| crystal | space group | system | theory | remark | result |
|---|---|---|---|---|---|
| Y8IrZn2 | No. 2 | neutral Zn monovacancy, calculated in a cell of 33 atoms | DFT (r2SCAN) | - | average nearest-neighbor outward relaxation at the defect site -0.066 Å; maximum host-atom displacement Δr_max 0.744 Å |
| In8N5P3 | No. 6 | Pb atom occupying an In lattice site (site 5 of 8), 1-in-16 replacement | hybrid DFT (HSE06) | - | DOS near EF (about ±0.4 eV) 0.074 states/eV per atom |
| InSbSe | No. 8 | ultrathin sheet, N = 2 layers | HSE03 | doubtful | E_vac − E_VBM 5.04 eV |
| Ti2CrCo (110) | No. 123 | t_film = 4.2 Å | DFT (LDA) | - | electron work function 3.98 eV |
| WNiP | P31m | S substituting for P (3-fold site), 1 in 9 | PET-OMat-S (machine-learned potential) | - | substitutional energy 1.79 eV |
| Pb3CdS2Te2 | No. 6 | Ag atom occupying a Cd lattice site, 1-in-4 replacement | WC | doubtful: it includes the strain energy of another functional's geometry | substitutional energy 0.94 eV |
| Ca2PtGe2 | No. 12 | Sb atom occupying a Ge lattice site (4-fold site), 1-in-12 replacement | DFT (r2SCAN) | - | DOS near EF (about ±0.4 eV) 0.373 states/eV per atom |
| α-tin difluoride | No. 15 | Ge atom occupying a Sn lattice site (3-fold site), Ge doping level: 12.5% | DFT (LDA) | - | calculated max. energy gap near EF 3.119 eV; calculated energy separation between the highest filled and lowest empty states 3.119 eV |
| TiW | Pmmn | neutral W vacancy (next to 4 Ti and 4 W), 32-atom cell | r2SCAN+D3(BJ) | - | DOS near EF (about ±0.4 eV) 1.106 states/eV per atom |
| TiTa3Nb2C3 | No. 156 | neutral Ta monovacancy (site 1 of 3), calculated in a cell of 36 atoms | hybrid DFT (HSE06) | - | DOS near EF (about ±0.4 eV) 0.424 states/eV per atom |
| Zr2FePd | P4/mmm | (110) surface, 4.5 Å film | DFT (PBEsol) | - | electron work function 3.80 eV |
| CsRbNiCl5 | No. 44 | - | DFT (PBEsol) | - | effective mass of electrons 1.69 m_e |
| GeSi5 | P2 | neutral Si vacancy (site 5 of 5), 48-atom cell, Ge-rich | hybrid DFT (HSE06) | doubtful: it includes the strain energy of another functional's geometry | formation energy E_f 4.12 eV |
| Sc4HfAl2 (0001) | No. 166 | t_film = 21.8 Å | PET-OMat-S (machine-learned potential) | - | surface formation energy 1.09 J/m^2 |
| ordered WSe0.75Te1.25 | No. 156 | Sb atom occupying a Te lattice site (site 3 of 5), 1-in-15 replacement | vdW-DF-C09 | doubtful | calculated max. energy gap near EF 0.437 eV |
| YFeCrSi2 (100) | No. 119 | t_film = 5.8 Å | TASK | doubtful | electron work function 3.66 eV |
| VPt4S3Se7 | Cm | Bi substituting for Pt (site 4 of 4), 25% Bi | rVV10 | - | cell parameter a 22.61 Å; lattice parameter b 3.746 Å; unit-cell parameter c 8.529 Å; ⟨dNN⟩ (dopant site, 6-fold coordination) 2.881 Å; volume change per atom 6.636 % |
| ordered Mg0.2Hg0.8Se | No. 119 | - | BEEF-vdW | - | calculated energy gap 0.00 eV |
| ordered SnS0.25Se1.75 | No. 8 | ultrathin sheet, 1L | r2SCAN+D3(BJ) | doubtful | effective mass of electrons 0.33 m_e |
| Ti2Al3 | - | (100) slab, film thickness ~8 Å, {110}-oriented with respect to the parent cubic axes, Ge in place of the outermost Al | HISS | - | electron work function 3.92 eV |
| Ag2MnGeS4 | No. 82 | neutral Mn monovacancy, calculated in a cell of 32 atoms | PBEsol+DMFT | - | max. long-lived d moment (PM state) 4.736 μB; largest equal-time local magnetic moment of any d shell 4.765 μB |
| TlAlPo2 (100) | No. 140 | t_film = 8.6 Å | DFT (r2SCAN) | - | E_vac − E_VBM 5.39 eV |
| Pt3TeS2Se3 | P3m1 | neutral Se interstitial, 36-atom cell | DFT (LDA) | - | DOS near EF (about ±0.4 eV) 0.273 states/eV per atom |
| PtNi3GeSi3 | No. 146 | As atom occupying a Ge lattice site, 1-in-4 replacement | rev-vdW-DF2 | doubtful: it includes the strain energy of another functional's geometry | substitutional energy 0.25 eV |